Calculated properties

| compound | system | method | remark | energy change from the stoichiometric interface (relative to O2 and N2 at 0 K, uncorrected) [eV per O replaced] |
|---|---|---|---|---|
| ferroelectric o-phase (Pca21) HfO2 (001) layer between two grounded W (110) contacts | 8-cation-layer film, bcc W coherently strained to the film, atomically sharp interfaces, monodomain, polarization referenced to cubic fluorite, top interface: −1/2 O and +1/2 N per outermost cation, polarization toward the top interface | LDA on r²SCAN+rVV10 geometries | not checked against measurements; includes any change in the interface's reconstruction | 2.04 |